DFT results

Task: estimate the r²SCAN+rVV10 result for BaCu2SnSe4 (I222).
Answer: hole mass (along b) 0.38 m_e, hole mass (along c) 0.68 m_e and hole mass (along a) 1.1 m_e